DFT results

compound  system  theory  remark  E_mix (reference: MgI2 and MgBr2 sheets of the same type) [meV/atom]
ordered MgI0.25Br1.75  nanosheet  DFT (LDA)  doubtful: the cell and its end members may not have kept one structure  4.440